Computed values

Formula & Symmetry & Theory & Remark & Result \\
\hline
LaPt2ZnSi2 & P-3m1 & WC & - & theoretical E_gap 0.0 eV \\
LiSrSb (lithium strontium antimonide) & P-6m2 & GGA-PBEsol & without LO-TO splitting & highest-frequency Γ mode without LO–TO splitting 388 1/cm \\
intermetallic Cu2Al & Cmmm & GGA-PBEsol & without LO-TO splitting & highest-frequency Γ mode without LO–TO splitting 328 1/cm \\
In5GaP6 (indium gallium phosphide) & P-4m2 & LDA & - & cell volume per atom 24 Å3/atom \\